Relaxed structures from a DFT study of the aqueous cleavage of the Si-B bond of SiH2(OH)-BH3⁻ (a cluster model of boron-doped silicon) by water (helped by NH3); 3 further explicit waters

They can include metastable forms and fragments. Learned potentials proposed many of the starting structures.

The reactants' complex (1 B, 17 H, 1 N, 5 O and 1 Si atoms, charge -1, singlet), relaxed in B3LYP-D4 in a continuum of water:
25
pbc="F F F"
O 0.129 0.158 0.897
Si -1.262 -0.802 1.124
B -2.131 -1.371 -0.576
O 2.183 -0.975 -0.494
N 1.374 0.983 3.137
O -0.892 0.749 -2.859
O 0.144 2.266 -0.797
O 1.456 -0.748 -3.194
H 0.593 0.474 1.749
H -0.797 -1.934 2.006
H -2.128 -0.005 2.066
H -2.63 -0.395 -1.149
H -1.305 -1.931 -1.304
H -3.034 -2.164 -0.278
H 1.427 -0.584 0.014
H 2.219 -1.9 -0.209
H 0.803 1.62 3.699
H 2.242 1.481 2.922
H 1.627 0.201 3.746
H -1.46 0.147 -2.336
H -0.545 1.376 -2.179
H -0.476 2.927 -0.456
H 0.113 1.521 -0.14
H 0.618 -0.235 -3.132
H 1.731 -0.86 -2.256

The products' complex (1 B, 17 H, 1 N, 5 O and 1 Si atoms, charge -1, singlet), relaxed in B3LYP-D4 in a continuum of water:
25
pbc="F F F"
O 0.669 0.597 2.636
Si 0.627 1.75 1.433
B -1.821 -1.495 2.059
O 0.837 1.152 -0.041
N 0.263 -1.434 -0.524
O -0.903 -0.844 -3.087
O 3.207 0.908 -1.203
O -0.705 1.69 -2.099
H -0.015 -0.106 2.584
H 1.719 2.681 1.837
H -0.673 2.479 1.533
H -2.83 -1.672 2.753
H -1.857 -0.376 1.532
H -1.769 -2.366 1.176
H 0.538 -0.431 -0.282
H 1.082 -2.048 -0.509
H -0.436 -1.769 0.161
H 3.765 0.405 -0.592
H -0.161 -1.425 -1.474
H -1.843 -1.063 -3.168
H -0.882 0.108 -2.807
H 2.33 1.003 -0.728
H -0.809 -1.598 2.771
H -0.226 2.316 -2.662
H -0.108 1.539 -1.3

An intermediate (1 B, 17 H, 1 N, 5 O and 1 Si atoms, charge -1, singlet), relaxed in B3LYP-D4 in a continuum of water:
25
pbc="F F F"
O 1.184 -0.467 -0.608
Si 1.744 0.653 0.371
B 0.66 2.711 0.978
O -0.554 0.193 -2.612
N -1.527 -0.25 2.544
O 2.64 -1.791 -2.413
O -0.895 -1.897 0.393
O -2.688 -1.374 -1.558
H 2.103 -1.285 -1.741
H 2.956 1.344 -0.12
H 1.858 0.222 1.781
H 0.625 3.591 0.138
H -0.295 2.625 1.727
H 1.732 2.64 1.556
H 0.101 -0.019 -1.9
H -1.347 -0.321 -2.354
H -2.511 -0.245 2.825
H -1.286 0.714 2.3
H -0.986 -0.481 3.38
H 2.184 -1.638 -3.253
H -1.152 -1.337 1.182
H -0.107 -1.422 0.015
H 0.478 1.66 0.236
H -2.07 -1.629 -0.818
H -2.849 -2.196 -2.046

An intermediate (1 B, 17 H, 1 N, 5 O and 1 Si atoms, charge -1, singlet), relaxed in B3LYP-D4 in a continuum of water:
25
pbc="F F F"
O -1.044 -0.103 -2.689
Si 0.497 0.461 -1.673
B -0.567 1.625 -0.399
O 2.189 0.721 -0.734
N 1.551 -0.511 1.559
O 0.254 1.806 2.786
O -0.616 -2.347 1.057
O -2.23 -1.794 -1.082
H -1.637 0.652 -2.818
H 0.753 -1.017 -1.545
H 1.128 1.024 -2.922
H 0.152 2.431 0.218
H -1.416 2.269 -1.04
H -1.162 0.901 0.412
H 2.897 0.224 -1.171
H 1.878 -0.04 0.645
H 2.334 -0.976 2.025
H 0.804 -1.207 1.353
H 1.16 0.221 2.179
H -0.564 1.572 3.251
H -0.025 1.959 1.854
H -0.326 -3.261 0.919
H -1.186 -2.139 0.27
H -1.799 -1.119 -1.71
H -3.023 -1.351 -0.746
